DFT results

Sn4Na9 (P63/mmc); r2SCAN; 11 component of the elastic stiffness tensor in Voigt notation: 38.9 GPa; 12 component of the elastic stiffness tensor in Voigt notation: 21.3 GPa; 13 component of the elastic stiffness tensor in Voigt notation: 2.3 GPa; 33 component of the elastic stiffness tensor in Voigt notation: 48.0 GPa; 44 component of the elastic stiffness tensor in Voigt notation: 9.0 GPa
SnAu6Y (C2/m); r2SCAN; 44 component of the elastic stiffness tensor in Voigt notation: 16.2 GPa; 55 component of the elastic stiffness tensor in Voigt notation: 20.7 GPa; 66 component of the elastic stiffness tensor in Voigt notation: 18.7 GPa; 15 component of the elastic stiffness tensor in Voigt notation: -10.4 GPa; 25 component of the elastic stiffness tensor in Voigt notation: 7.8 GPa; 35 component of the elastic stiffness tensor in Voigt notation: 13.6 GPa
In2Rh4Ba3 (C2/m); r2SCAN; 46 component of the elastic stiffness tensor in Voigt notation: 0.9 GPa
CuNiBa (P21/m); r²SCAN+rVV10; 11 component of the elastic stiffness tensor in Voigt notation: 92.7 GPa; 12 component of the elastic stiffness tensor in Voigt notation: 20.1 GPa; 13 component of the elastic stiffness tensor in Voigt notation: 5.3 GPa; 22 component of the elastic stiffness tensor in Voigt notation: 93.3 GPa; 23 component of the elastic stiffness tensor in Voigt notation: 5.2 GPa; 33 component of the elastic stiffness tensor in Voigt notation: 27.2 GPa
In2Au8Ge (Immm); r2SCAN; 11 component of the elastic stiffness tensor in Voigt notation: 126 GPa; 12 component of the elastic stiffness tensor in Voigt notation: 106 GPa; 13 component of the elastic stiffness tensor in Voigt notation: 118 GPa; 22 component of the elastic stiffness tensor in Voigt notation: 122 GPa; 23 component of the elastic stiffness tensor in Voigt notation: 105 GPa; 33 component of the elastic stiffness tensor in Voigt notation: 132 GPa
Ba2In3Ga (Cm); r2SCAN; 44 component of the elastic stiffness tensor in Voigt notation: 29.8 GPa; 55 component of the elastic stiffness tensor in Voigt notation: 17.8 GPa; 66 component of the elastic stiffness tensor in Voigt notation: 30.5 GPa; 15 component of the elastic stiffness tensor in Voigt notation: 5.3 GPa; 25 component of the elastic stiffness tensor in Voigt notation: -2.6 GPa; 35 component of the elastic stiffness tensor in Voigt notation: 3.6 GPa
Y6Si2Te3Se (C2/m); r²SCAN+rVV10; 46 component of the elastic stiffness tensor in Voigt notation: -9.1 GPa
Mg6SeS5 (C2/m); r2SCAN; 44 component of the elastic stiffness tensor in Voigt notation: 53.5 GPa; 55 component of the elastic stiffness tensor in Voigt notation: 53.6 GPa; 66 component of the elastic stiffness tensor in Voigt notation: 55.5 GPa; 15 component of the elastic stiffness tensor in Voigt notation: 3.1 GPa; 25 component of the elastic stiffness tensor in Voigt notation: -3.2 GPa; 35 component of the elastic stiffness tensor in Voigt notation: 0.0 GPa
Mg3Hf2NbN6 (C2/m); r2SCAN; 11 component of the elastic stiffness tensor in Voigt notation: 345 GPa; 12 component of the elastic stiffness tensor in Voigt notation: 112 GPa; 13 component of the elastic stiffness tensor in Voigt notation: 135 GPa; 22 component of the elastic stiffness tensor in Voigt notation: 470 GPa; 23 component of the elastic stiffness tensor in Voigt notation: 72.8 GPa; 33 component of the elastic stiffness tensor in Voigt notation: 403 GPa
MgLa3Ba3Te8 (R-3m); r²SCAN+rVV10; 11 component of the elastic stiffness tensor in Voigt notation: 63.7 GPa; 12 component of the elastic stiffness tensor in Voigt notation: 22.2 GPa; 13 component of the elastic stiffness tensor in Voigt notation: 30.5 GPa; 33 component of the elastic stiffness tensor in Voigt notation: 56.9 GPa; 44 component of the elastic stiffness tensor in Voigt notation: 29.8 GPa; 14 component of the elastic stiffness tensor in Voigt notation: -13.9 GPa
CdV2O6 (C2/m); r2SCAN; 44 component of the elastic stiffness tensor in Voigt notation: 51.1 GPa; 55 component of the elastic stiffness tensor in Voigt notation: 30.2 GPa; 66 component of the elastic stiffness tensor in Voigt notation: 20.4 GPa; 15 component of the elastic stiffness tensor in Voigt notation: -22.2 GPa; 25 component of the elastic stiffness tensor in Voigt notation: -4.4 GPa; 35 component of the elastic stiffness tensor in Voigt notation: -24.3 GPa
NiPd3Si4 (P21/m); r2SCAN; 11 component of the elastic stiffness tensor in Voigt notation: 264 GPa; 12 component of the elastic stiffness tensor in Voigt notation: 138 GPa; 13 component of the elastic stiffness tensor in Voigt notation: 109 GPa; 22 component of the elastic stiffness tensor in Voigt notation: 197 GPa; 23 component of the elastic stiffness tensor in Voigt notation: 151 GPa; 33 component of the elastic stiffness tensor in Voigt notation: 251 GPa
HfScC (Pmmn); r2SCAN; 44 component of the elastic stiffness tensor in Voigt notation: 88.4 GPa; 55 component of the elastic stiffness tensor in Voigt notation: 34.5 GPa; 66 component of the elastic stiffness tensor in Voigt notation: 113 GPa
ZnNiSc3 (Cmcm); r2SCAN; 11 component of the elastic stiffness tensor in Voigt notation: 135 GPa; 12 component of the elastic stiffness tensor in Voigt notation: 58.1 GPa; 13 component of the elastic stiffness tensor in Voigt notation: 53.7 GPa; 22 component of the elastic stiffness tensor in Voigt notation: 124 GPa; 23 component of the elastic stiffness tensor in Voigt notation: 60.3 GPa; 33 component of the elastic stiffness tensor in Voigt notation: 134 GPa
InLuBa2Se5 (Cmc21); r²SCAN+rVV10; 11 component of the elastic stiffness tensor in Voigt notation: 90.5 GPa; 12 component of the elastic stiffness tensor in Voigt notation: 23.0 GPa; 13 component of the elastic stiffness tensor in Voigt notation: 32.2 GPa; 22 component of the elastic stiffness tensor in Voigt notation: 56.2 GPa; 23 component of the elastic stiffness tensor in Voigt notation: 28.4 GPa; 33 component of the elastic stiffness tensor in Voigt notation: 63.3 GPa
Ir2AgS4 (Fd-3m); r2SCAN; 11 component of the elastic stiffness tensor in Voigt notation: 147 GPa; 12 component of the elastic stiffness tensor in Voigt notation: 98.6 GPa; 44 component of the elastic stiffness tensor in Voigt notation: 36.3 GPa